First-principles data

An In atom (with a share of the trapped electrons; neighbours O at 2.04, 2.10, 2.29 and 2.37 Å; nearest metal Ga at 2.59 Å; 1.54 Å from the defect) at an O vacancy (charge 0; the missing O was bonded to 3 In and 1 Ga; nearest metals In at 1.5 Å, Ga at 1.8 Å, In at 2.6 Å, In at 2.7 Å and Ga at 3.2 Å) in low-density amorphous InGaZnO₄ (5.53 g/cm³) was studied in r2SCAN (remark: not checked against measurements; a learned potential made the glass; includes a lasting rearrangement of the glass; with the core hole its sign may differ), where its initial-state In 1s binding-energy shift (relative to its element's mean in the defect-free film) equals 0.46 eV and its initial-state In 1s binding-energy shift (relative to the same atom without the defect) equals 0.55 eV.